First-principles data

Task: estimate the PBEsol on HSE06 geometries result for the S-vacancy pair (S<sub>O</sub>–V<sub>O</sub>) in monoclinic HfO<sub>2</sub> (charge +1, spin 1/2, on the O site with 3 Hf at a mean 2.08 Å and the O site with 3 Hf at a mean 2.08 Å, about C1 symmetry, nucleus: Hf with 7 O at 2.04 to 2.24 Å, 3.47 Å from the atom with the most spin) (remark: hardly checked against measurements for such a metal; the orbital term is left out, and may be large; the isotropic part lacks core polarization).
Answer: A<sub>iso</sub>(¹⁷⁷Hf) 15.5 MHz and ¹⁷⁷Hf anisotropic hyperfine parameter b (A∥ = a + 2b) 0.50 MHz